Simulation summary

Calculations on the reaction OH(surface) + HCl(g) → Cl(surface) + H2O(g) on Ge(100)-(2×1) with one OH and one H on each dimer, all OH on the same side of the dimer row, after replacing 2.3 OH per nm² by Cl (surface unit cell of 1.28 nm²) with rev-vdW-DF2//r2SCAN+rVV10 (remark: r2SCAN+rVV10 missed its lab check on metals) yield a mean reaction energy (from zero up to this coverage) of -0.60 eV and a mean reaction energy (from 1.6 per nm² up to this coverage) of -0.55 eV.
Calculations on the reaction HBr(g) → Br(surface) + 1/2 H2(g) on Rh(100) + 13.9 Br/nm² (adsorbed on the bare surface) (surface unit cell of 1.15 nm²) with rev-vdW-DF2//r2SCAN+rVV10 (remark: r2SCAN+rVV10 missed its lab check; a rebuilt layer, which a real surface needn't reach; its electronic state is in doubt) yield a mean reaction energy (from zero up to this coverage) of -0.80 eV.
With rev-vdW-DF2//r2SCAN+rVV10, we obtain for the reaction 1/2 S2(g) → S(surface) on S adsorbed on clean Si(100)-p(2×2) with tilted dimers, 10.2 atoms/nm² (surface unit cell of 1.18 nm²) (remark: r2SCAN+rVV10 missed its lab check on metals; a rebuilt layer, which a real surface needn't reach) a mean reaction energy (from zero up to this coverage) of -2.17 eV and a mean reaction energy (from 6.8 per nm² up to this coverage) of -1.76 eV.
Calculations on the reaction OH(surface) + HF(g) → F(surface) + H2O(g) on GaN(10-10), with one OH on each top Ga and one H on each top N, after replacing 2.0 OH per nm² by F (0.99 nm² cell) with HSE06//r2SCAN+rVV10 (remark: not checked against measurements) yield a mean reaction energy (from zero up to this coverage) of -0.29 eV and a mean reaction energy (from 1.0 per nm² up to this coverage) of -0.29 eV.